First-principles data

Q: What does DFT-PBE give for indium gallium aluminum nitride (InGaAl2N4) (P3m1, trigonal) ((0001)-plane biaxial strain: -2%)?
A: The out-of-plane strain ε⊥ for the (0001) orientation is 0.990 %.

Task: estimate the r2SCAN+rVV10 result for MnBr2 (manganese bromide) (C2/m, monoclinic) ((001) biaxial strain, ε∥ = +1.6%, ε⊥ = 0).
Answer: ⟨dNN⟩ 2.695 Å, smallest first-neighbour distance of bromine 2.695 Å and largest Br–ligand distance in the first coordination shell 2.702 Å

Task: estimate the rev-vdW-DF2 result for CuGe2SnO5 (P3m1, trigonal).
Answer: enthalpy of formation -1.08 eV atom⁻¹

Q: What does rev-vdW-DF2 give for W3MoSe8 (Pmm2) (+0.8% uniaxial strain along [100]) (remark: doubtful)?
A: The effective mass of electrons is 0.75 m_e.

Q: What does DFT-PBEsol give for alpha-boron ([1-100], [0001] shear strain component = +1.2%) (remark: doubtful)?
A: The effective mass of electrons is 0.73 m_e.
When unstrained B (β-rhombohedral, R-3m) is measured, the electron mass is 4.5 m_e.

Q: What does DFT-PBE give for Ti2SiGe (Pmmm, orthorhombic)?
A: The near-Fermi-level density of states (DOS, window half-width ≈ 0.2 eV) is 0.610 states/eV per atom and the mean magnitude of the group velocity on the Fermi surface is 3.645 10⁵ m/s.

Q: What does DFT (LDA) give for WReS2Se2 (P3m1, trigonal)?
A: The N(EF) is 0.522 states/eV per atom.

Q: What does DFT (LDA) give for rock-salt indium(III) nitride (with the lattice vectors of HfN)?
A: The calculated Eg^dir is 2.125 eV.
Measurements on unstrained InN (wurtzite, P63mc) find a band gap of 0.67 eV (300 K).